First-principles data

Ga₄P₂AsSb in R3m, No. 160, (112̄0)-oriented surface, film thickness 4.0 Å by MACE-MPA-0 (machine-learned potential) => surface energy 0.48 J/m²
PtPdCo₂ in Pmmm, No. 47 by RPBE => net magnetic moment μ 1.14 μ_B/atom
LiMnAs in P4/nmm, No. 129, neutral Li-on-Mn antisite (LiMn), vs. pure elements, 24 atoms/cell by GGA-PBEsol => ΔEf -0.55 eV
MgIn₂TiN₄ in P6̄m2, No. 187, Cd substitutional on In (CdIn), 1-in-8 replacement by PBE0 => largest local magnetic moment (spin contribution) 0.491 Bohr magnetons
ScAl₃N₄ in Pm, No. 6, Si substitutional on N (SiN) (site 2 of 4), doped with 25% silicon by revPBE => theoretical electronic gap between occupied and empty levels 0.000 eV
Ta₃TiC₄ in Pm3̄m, No. 221, neutral C vacancy (VC) (next to 6 Ta), supercell of 32 atoms by GGA-PBE => DOS near EF (about ±0.4 eV) 0.325 states/eV per atom
fcc gold, neutral C in an interstitial position (Cᵢ), vs. pure elements, 27 atoms/cell by GGA-PBEsol (remark: doubtful) => ΔEf 4.45 eV
BAl3As4 in Amm2, Ge substituting for B, 1 in 4 by GGA-PBE (remark: doubtful: it includes the strain energy of another functional's geometry) => substitution energy -1.08 eV
froodite (Bi₂Pd), (010)-oriented surface, film thickness 6.4 Å by GGA-PBEsol => E_vac − EF 4.20 eV
MnNiP in P6̄2m, No. 189, neutral P-on-Mn antisite (PMn), supercell of 27 atoms by GGA-PBE => mean radial shift ⟨Δr⟩ of the defect's first neighbours (negative if inward) 0.031 Å, displacement d_max of the most displaced host atom 0.389 Å
Mg₂Br₃I in P3m1, No. 156, Na substitutional on Mg (NaMg) (next to 6 Br), 1-in-8 replacement by PBE+D3(BJ) (remark: doubtful: the moment doesn't fit the electron count, so bands are partly filled on this k-mesh) => theoretical largest spacing between adjacent energy levels near the Fermi level 3.592 eV, theoretical electronic gap between occupied and empty levels 0.000 eV
PdNiGe₂ in Pmc2₁, No. 26 by GGA-PBEsol => ΔHf -0.43 eV/atom
C16 Zr2Ni in I4/mcm, Fe substituting for Ni, 1 in 8 by r2SCAN+rVV10 => DOS near EF (about ±0.4 eV) 1.103 states/eV per atom
CoPt in Pmma, No. 51 by MACE-MPA-0 (machine-learned potential) (remark: without LO-TO splitting) => top zone-centre optical mode 211 cm^-1
vacancy-ordered double perovskite cesium hexabromoplatinate in Fm3̄m, No. 225, (110)-oriented surface, film thickness 7.5 Å by HSE06@PBE => ionization potential (IP) 7.21 eV
germanium monotelluride, (100) film, ~12 Å thick by r2SCAN+rVV10 => ionization potential (IP) 4.23 eV
V₂HfSi in Fm3̄m, No. 225, (110)-oriented surface, film thickness 8.6 Å by GGA-PBEsol (remark: doubtful) => mean nearest-neighbor separation 2.536 Å, separation of the film's two opposite outermost atomic planes 8.141 Å, shortest nearest-neighbor distance 2.414 Å
CdI2-type magnesium dichloride by LDA => direction-averaged hole mass mh (harmonic mean) 1.142 m0
AlGa₃Te₂SeS, sheet by HSE (remark: doubtful) => electron affinity 3.71 eV
NaAlAsI in Fmmm, No. 69 by GGA-PBE (remark: without LO-TO splitting) => top zone-centre optical mode 377 cm^-1
VBrCl in Cm, neutral Br vacancy, 36-atom cell by HSE => theoretical electronic gap between occupied and empty levels 2.076 eV, net spin magnetic moment per cell 1 Bohr magnetons, largest local magnetic moment (spin contribution) 2.538 Bohr magnetons
Sb₄Se₃Te₃ in Cm, No. 8, sheet, 1L nanosheet by PET-OMAD-S (machine-learned potential) (remark: doubtful: it includes the strain energy of another functional's geometry) => ΔHf -0.14 eV/atom
NbWGe₂Si₂ in Cm, No. 8 by PET-OMAD-S (machine-learned potential) => bulk modulus B0 173 GPa
MnPSe3, sheet by GGA-PBE => DOS near EF (about ±0.4 eV) 0.338 states/eV per atom, spin polarization P close to the Fermi level 34.77 %, largest local magnetic moment (spin contribution) 3.910 Bohr magnetons